pristine molybdenum (110) substrate, surface Mo atom (bonded to 10 Mo, and to N and Si of the adsorbate; 0.1 Å above the adsorbate-free surface's top heavy atom) beside reacted SiMe2(NMe2)2 (split into C5H15N2Si (on Mo) and CH3 (on Mo)), at a coverage of 0.89/nm²
functional: PBEsol ΔSCF on r2SCAN+rVV10 geometries
remark: its lab check passed, but had no case like this; other products may be lower
core-level Mo 3d5/2 binding energy (from the Fermi level, calibrated to one measured line): 227.81 eV
core-level Mo 3d5/2 binding-energy shift (relative to the substrate's own line): -0.09 eV